Q: What does DFT-PBE give for Na4SiGeS4O2 (Cm, no. 8)?
A: The mean electron mass is 0.44 electron masses.

Task: estimate the DFT-PBEsol result for Ba2ScGaO4F2 (I4/mmm, no. 139).
Answer: mean electron mass 0.44 electron masses

Task: estimate the DFT-PBEsol result for Cs2NaGaCl6 (R-3m, no. 166).
Answer: mean electron mass 0.73 electron masses

Task: estimate the DFT (LDA) result for Mg2Zn2S3Se (Pmm2, no. 25).
Answer: mean electron mass 0.18 electron masses

Task: estimate the PBE+D3(BJ) result for In4Se3S (Cm, no. 8).
Answer: mean electron mass 0.08 electron masses

Task: estimate the PW91 result for Sc2TiSiO7 (Cm, no. 8) (remark: doubtful).
Answer: mean electron mass 3.23 electron masses

Q: What does DFT-PBE give for YScInAlO6 (R3)?
A: The mean electron mass is 0.46 electron masses.

Q: What does DFT-PBE give for CdZn3O4 (Amm2)?
A: The mean electron mass is 0.11 electron masses.

Task: estimate the PBEsol+D3(BJ) result for Li2Zn2SbP (P-4m2, no. 115) (remark: doubtful: the gap is so narrow that the bands may be inverted).
Answer: mean electron mass 0.11 electron masses

Q: What does DFT-PBEsol give for MgSiO3 (C2/m)?
A: The mean electron mass is 0.39 electron masses.

Task: estimate the r2SCAN+D4 result for B3PN2 (Cmc21, no. 36).
Answer: mean electron mass 0.38 electron masses

Q: What does rVV10 give for W2CrMoO12 (Cm, no. 8) (remark: doubtful)?
A: The mean electron mass is 2.99 electron masses.

Q: What does PBE+D3(BJ) give for an ultrathin sheet of indium oxide bromide (Pmmn, no. 59) (N = 2 layers)?
A: The mean electron mass is 0.30 electron masses.

Task: estimate the DFT-PBEsol result for an ultrathin sheet of Sn3S2Se4.
Answer: mean electron mass 0.33 electron masses

Q: What does LDA (VWN) give for a sheet of rhombohedral Bi2Te3 (R-3m) (2 layers)?
A: The mean electron mass is 0.08 electron masses.

Task: estimate the DFT (r2SCAN) result for CaMgGe4O10 (P1, no. 1).
Answer: mean electron mass 0.35 electron masses

Task: estimate the DFT-PBE result for La2YLuO6 (Cm, no. 8).
Answer: mean electron mass 1.45 electron masses

Task: estimate the r2SCAN+D3(BJ) result for a sheet of alpha-MgCl2 (R-3m) (2 layers).
Answer: mean electron mass 0.38 electron masses

Task: estimate the DFT (LDA) result for a sheet of ZrNCl (R-3m) (1 layer).
Answer: mean electron mass 0.58 electron masses

Task: estimate the DFT-PBE result for Cd10SeSTe8 (Cm, no. 8).
Answer: mean electron mass 0.05 electron masses

Task: estimate the DFT-PBEsol result for PdPtSe2S2 (P-1).
Answer: mean electron mass 0.57 electron masses

Task: estimate the DFT (LDA) result for an ultrathin sheet of B2CSe.
Answer: mean electron mass 0.42 electron masses

Task: estimate the DFT-PBE result for Sn2SiGeO8 (Pm, no. 6).
Answer: mean electron mass 0.19 electron masses

Task: estimate the PBE+D3 result for Li2CdGeO4 (C2221, no. 20).
Answer: mean electron mass 0.40 electron masses

Q: What does DFT (r2SCAN) give for Zn7Hg2S3Te6 (Cm, no. 8)?
A: The mean electron mass is 0.11 electron masses.

Task: estimate the DFT-PBE result for HgZn7Se4S4 (Pm, no. 6).
Answer: mean electron mass 0.11 electron masses

Task: estimate the r2SCAN+rVV10 result for ZrPI (P3m1, no. 156).
Answer: mean electron mass 0.78 electron masses

Q: What does PBE+D3(BJ) give for W5S6Se4 (Cm, no. 8) (remark: doubtful)?
A: The mean electron mass is 0.53 electron masses.

Q: What does DFT (r2SCAN) give for a sheet of LiNH2O3 (P21/c) (2 layers) (remark: doubtful)?
A: The mean electron mass is 5.47 electron masses.

Q: What does RPBE give for Al2PAs (P1, no. 1) (remark: doubtful)?
A: The mean electron mass is 0.31 electron masses.

Q: What does TPSS give for a sheet of 3R-MoSe2 (R3m) (4 layers)?
A: The mean electron mass is 0.65 electron masses.

Task: estimate the DFT (LDA) result for antimony(III) selenide (Pnma, no. 62) (remark: doubtful).
Answer: mean electron mass 0.16 electron masses
When it is measured, the electron mass is 2.2 m_e.